Computed values

| Formula | Symmetry | System | Functional | Remark | Defect formation energy [eV] |
|---|---|---|---|---|---|
| TiMo3Se2Te6 | P3m1 | neutral Te vacancy (site 3 of 6), 36-atom cell, from the pure elements | r2SCAN+rVV10 | - | 2.87 |
| tetragonal Cs2TcCl4I2 | I4/mmm | neutral Tc vacancy (VTc), 36-atom cell, from the pure elements | DFT-PBEsol | - | 3.04 |
| monoclinic ZrTiSiGe | Pm | neutral Si vacancy (VSi) (next to 2 Ge, 3 Ti and 4 Zr), 32-atom cell, from the pure elements | DFT-PBEsol | - | 2.52 |
| orthorhombic Sr2Rh5Zn5 | Pmmm | neutral Rh antisite on the Zn site (RhZn) (next to 4 Rh and 4 Zn), 24-atom cell, from the pure elements | PET-MAD-S 1.6 (machine-learned potential) | - | 0.41 |
| ZnTiF6 | P-31c | neutral Zn vacancy, 48-atom cell, from the pure elements | DFT-PBEsol | - | 8.86 |
| hexagonal Ti2MoC2Si | P-6m2 | neutral native Ti interstitial (Ti_i), 48-atom cell, from the pure elements | DFT-PBEsol | - | 0.94 |
| hexagonal Sc10Ga3Sb3 | P-62m | neutral Sc vacancy (VSc) (next to 3 Ga, 3 Sb and 8 Sc), 32-atom cell, from the pure elements | PET-OMat-S (machine-learned potential) | - | 1.80 |
| trigonal KPbIrH6 | P3m1 | neutral Pb vacancy (VPb), 72-atom cell, from the pure elements | AM05 | doubtful: it includes the strain energy of another functional's geometry | 1.85 |
| TiPtSTe3 | P3m1 | neutral Te vacancy (site 2 of 3), 24-atom cell, from the pure elements | r2SCAN+D3(BJ) | - | 1.53 |
| rhombohedral Cr2MoVO6 | R3 | neutral vanadium antisite on the Cr site (site 1 of 2), 40-atom cell, from the pure elements | DFT-r2SCAN | doubtful: it includes the strain energy of another functional's geometry | -0.45 |
| orthorhombic Hf5IrNi2 | Fmmm | neutral Hf vacancy (VHf) (15-fold site), 32-atom cell, from the pure elements | DFT-PBEsol | - | 2.91 |
| trigonal MgPb3Sn2Se6 | P3m1 | neutral Mg antisite on the Sn site (MgSn) (site 1 of 2), 36-atom cell, from the pure elements | MS1 | doubtful: it includes the strain energy of another functional's geometry | -1.72 |
| orthorhombic BaSn2O3 | Pnna | neutral Ba vacancy (VBa), 24-atom cell, from the pure elements | DFT-PBEsol | - | 6.44 |
| hexagonal LaZn3N3 | P6_3/mmc | neutral La vacancy (VLa), 42-atom cell, from the pure elements | DFT-r2SCAN | - | 6.86 |
| hexagonal Ti6FeIn2 | P-62m | neutral native Ti interstitial (Ti_i), 27-atom cell, from the pure elements | DFT-HSE06 | doubtful: it includes the strain energy of another functional's geometry | 2.71 |
| MgAgSe2O6 | C2/m | neutral O interstitial, 30-atom cell, from the pure elements | DFT-HSE06 | doubtful: it includes the strain energy of another functional's geometry | -0.45 |
| Sr2MgIr4Ge3 | P-4m2 | neutral C interstitial, 30-atom cell, from the pure elements | MS-PBEl | doubtful: it includes the strain energy of another functional's geometry | 1.88 |
| triclinic InAl5P2As4 | P1 | neutral In antisite on the Al site (InAl) (site 4 of 5), 24-atom cell, from the pure elements | DFT-HSE06 | doubtful: it includes the strain energy of another functional's geometry | 0.67 |
| monoclinic CsRbAgSb | P2_1/m | neutral Sb vacancy (VSb), 32-atom cell, from the pure elements | vdW-DF2 | doubtful: it includes the strain energy of another functional's geometry | 2.51 |
| orthorhombic LaCuO3 | Imma | neutral O vacancy (VO) (6-fold site), 40-atom cell, from the pure elements | DFT-r2SCAN | - | 1.48 |
| cubic TiMn2Al | Fm-3m | neutral Mn antisite on the Ti site (MnTi), 32-atom cell, from the pure elements | r2SCAN+rVV10 | doubtful: the run may have ended in a false, metastable or unconverged electronic or spin state | 1.07 |
| tetragonal Sr2Pt4Zn3Ga | P-4m2 | neutral Ga antisite on the Zn site (GaZn) (4-fold site), 30-atom cell, from the pure elements | DFT-r2SCAN | - | -0.34 |
| rhombohedral NaBe4As3 | R-3m | neutral As vacancy (VAs) (8-fold site), 32-atom cell, from the pure elements | MACE-MPA-0 (machine-learned potential) | - | 1.58 |
| MgCu6Al | P-6m2 | neutral Cu vacancy (site 2 of 2), 24-atom cell, from the pure elements | DFT-HSE06 | doubtful: it includes the strain energy of another functional's geometry | 0.72 |
| orthorhombic Mg3Zn4O7 | Imm2 | neutral O vacancy (VO) (site 3 of 4), 28-atom cell, from the pure elements | r2SCAN+D3(BJ)-ATM | doubtful: it includes the strain energy of another functional's geometry | 4.74 |
| K2SnTeO6 | R3 | neutral K vacancy (site 2 of 2), 40-atom cell, from the pure elements | PET-OMat-S (machine-learned potential) | - | 3.59 |
| triclinic WMo2VTe8 | P1 | neutral Te antisite on the Mo site (Te_Mo) (site 2 of 2), 24-atom cell, from the pure elements | r2SCAN+rVV10 | doubtful | 2.58 |
| cubic Hf4BN3 | Pm-3m | neutral Hf vacancy (VHf) (next to 6 N), 32-atom cell, from the pure elements | PET-MAD-S 1.6 (machine-learned potential) | - | 2.59 |
| orthorhombic YSc6GaN8 | Pmm2 | neutral Y antisite on the Sc site (YSc) (site 5 of 6), 32-atom cell, from the pure elements | r2SCAN+rVV10 | doubtful: the cells may differ in a second way, such as a distortion that only some of them made, so their differences needn't come from the stated change | 1.10 |
| trigonal Al3NP2 | P3m1 | neutral P antisite on the Al site (PAl) (site 2 of 6), 36-atom cell, from the pure elements | PBEsol+D3 | doubtful: it includes the strain energy of another functional's geometry | 1.94 |
| Sc2S3 | C2/c | neutral O interstitial, 30-atom cell, Sc-rich | MACE-MPA-0 (machine-learned potential) | - | -1.09 |
| rhombohedral V2Mo2Al3 | R-3m | neutral Mo vacancy (Vac_Mo), 28-atom cell, from the pure elements | TM | doubtful: it includes the strain energy of another functional's geometry | 2.16 |